Simulation summary

Crystal  System  Theory  Remark  Electron binding energy of occupied level 10, numbered downward from the highest with degenerate levels taken together [eV]  Electron binding energy of occupied level 11, numbered downward from the highest with degenerate levels taken together [eV]  Electron binding energy of occupied level 12, numbered downward from the highest with degenerate levels taken together [eV]  Electron binding energy of occupied level 13, numbered downward from the highest with degenerate levels taken together [eV]  Electron binding energy of occupied level 14, numbered downward from the highest with degenerate levels taken together [eV]
gaseous SO2Br2  name: dibromodioxosulfur  G0W0@ωB97X-D3(BJ)//ωB97X-D3(BJ)  not checked against measurements  20.8  25.7  26.5  32.5  35.4